DFT results

Calculations on the molybdenum rhenium phosphide MoReP2 (P-3m1) with SevenNet-l3i5 (machine-learned potential) (remark: without LO-TO splitting) yield a maximum zone-center phonon frequency (no LO-TO splitting) of 432 cm-1.
Calculations on ordered In0.5Ga0.5P0.5As0.5 (Pm) (ε_biax = +1.2% in the (100) plane) with PET-MAD-S 1.6+D3(BJ) (machine-learned potential) yield a strain-induced change in total energy of 2.006 meV atom⁻¹ and a mean biaxial stress (tension positive) of 1.112 GPa.
With GFN1-xTB (tight binding), we obtain for NbSSe (P-6m2) (+3% [0001] uniaxial strain) a volume of 16.5 Å3/atom.
Calculations on Chevrel-phase LiMo6Se8 (+1% [1-100] uniaxial strain) with GFN1-xTB (tight binding) yield a calculated E_g of 0.00 eV. Experimentally, unstrained LiMo6Se8 (R-3) has a band gap of 0 eV (a metal, no gap).